Computed values

According to DFT (PBEsol), Zn and Ge co-doped wurtzite AlN (25% and 25% of cation sites, respectively) (zero external stress, random alloy modelled by one Al24Zn12Ge12N48 SQS, no domain walls) (remark: not checked against measurements) has an elastic stiffness C11 of 330 GPa, an elastic stiffness C12 of 125 GPa, an elastic stiffness C13 of 98 GPa, an elastic stiffness C33 of 357 GPa and an elastic stiffness C44 of 89 GPa.

According to DFT (LDA), wurtzite GaN with Gd on 25% of the cation sites (stress-free, one quasi-random Ga36Gd12N48 cell, single domain) (remark: not checked against measurements) has an elastic stiffness C11 of 256 GPa, an elastic stiffness C12 of 130 GPa, an elastic stiffness C13 of 119 GPa, an elastic stiffness C33 of 255 GPa and an elastic stiffness C44 of 65 GPa.

At the r²SCAN+rVV10 level, Sc,F-codoped polar orthorhombic HfO2 (Pca2₁) with Sc on 12.5% of cation sites and F on 6.25% of anion sites (zero external stress, one Hf28Sc4O60F4 SQS supercell, one domain, index 1 for the long axis and 3 for the polar axis, pointing along P relative to fluorite) (remark: not checked against measurements) shows an elastic stiffness C11 of 393 GPa, an elastic stiffness C22 of 396 GPa, an elastic stiffness C33 of 395 GPa, an elastic stiffness C23 of 130 GPa, an elastic stiffness C13 of 111 GPa and an elastic stiffness C12 of 149 GPa.

At the r²SCAN+rVV10 level, HfO2:Mg (Pca2₁, 3.12% cation-site substitution, 1.56% of O sites vacant for charge balance) (zero external stress, one Hf31MgO63 SQS supercell, one domain, index 1 for the long axis and 3 for the polar axis, pointing along P relative to fluorite) (remark: not checked against measurements) shows an elastic stiffness C11 of 392 GPa, an elastic stiffness C22 of 404 GPa, an elastic stiffness C33 of 403 GPa, an elastic stiffness C23 of 132 GPa, an elastic stiffness C13 of 116 GPa and an elastic stiffness C12 of 151 GPa.

At the r²SCAN+rVV10 level, Hf0.5Zr0.5O2:Gd (Pca2₁, 6.25% cation-site substitution, 1.56% of O sites vacant for charge balance) ((111) film, -1% biaxial strain, Hf15Zr15Gd2O63 SQS cell, single domain, axis 1 = long axis, axis 3 ∥ P (fluorite reference)) (remark: not checked against measurements) shows an elastic stiffness C11 of 394 GPa, an elastic stiffness C22 of 388 GPa, an elastic stiffness C33 of 379 GPa, an elastic stiffness C23 of 130 GPa, an elastic stiffness C13 of 127 GPa and an elastic stiffness C12 of 162 GPa.

At the DFT (LDA) level, Sc- and Ta-codoped o-HfO2 (Pca2₁), Sc at 12.5% and Ta at 12.5% of the cation sublattice (zero external stress, one Hf24Sc4Ta4O64 SQS supercell, one domain, index 1 for the long axis and 3 for the polar axis, pointing along P relative to fluorite) (remark: not checked against measurements) shows an elastic stiffness C11 of 416 GPa, an elastic stiffness C22 of 410 GPa, an elastic stiffness C33 of 395 GPa, an elastic stiffness C23 of 136 GPa, an elastic stiffness C13 of 127 GPa and an elastic stiffness C12 of 165 GPa.

At the DFT (LDA) level, polar orthorhombic (Pca21) ZrO2 with Sr on 3.12% of the cation sites and compensating vacancies on 1.56% of the O sites ((001) film at +1% biaxial strain, one quasi-random Zr31SrO63 cell, single domain, axis 1 the long one and 3 along the polarization as counted from fluorite) (remark: not checked against measurements) shows an elastic stiffness C11 of 347 GPa, an elastic stiffness C22 of 362 GPa, an elastic stiffness C33 of 342 GPa, an elastic stiffness C23 of 117 GPa, an elastic stiffness C13 of 113 GPa and an elastic stiffness C12 of 133 GPa.

At the r²SCAN+rVV10 level, La-doped, O-deficient Pca2_1 ZrO2 with La on 6.25% of cation sites and O vacancies on 1.56% (charge-compensating) plus 3.12% (uncompensated) of the O sites (zero external stress, one Zr30La2O61 SQS supercell, one domain, index 1 for the long axis and 3 for the polar axis, pointing along P relative to fluorite) (remark: not checked against measurements; the gap is narrow, which makes responses unsure) shows an elastic stiffness C11 of 338 GPa, an elastic stiffness C22 of 347 GPa, an elastic stiffness C33 of 332 GPa, an elastic stiffness C23 of 117 GPa, an elastic stiffness C13 of 107 GPa and an elastic stiffness C12 of 137 GPa.